Simulation summary

At the r²SCAN level, an O atom (bonded to 1 In and 3 Zn; 3.34 Å from the defect) at an O vacancy holding one H (charge +1; as H on metal; the missing O was bonded to 2 Ga and 1 Zn; nearest metals Ga at 1.8 Å, Ga at 2.0 Å, Zn at 2.7 Å, Zn at 2.9 Å and Zn at 3.2 Å) in amorphous InGaZnO4 cooled from the melt at 3 K/ps (remark: not checked against measurements; a learned potential made the glass; without the cell's charged background, about 0.2 eV higher per unit of positive charge; with the core hole its sign may differ) shows an initial-state O 1s binding-energy shift (relative to its element's mean in the defect-free film) of 0.32 eV and an initial-state O 1s binding-energy shift (relative to the same atom without the defect) of -0.06 eV.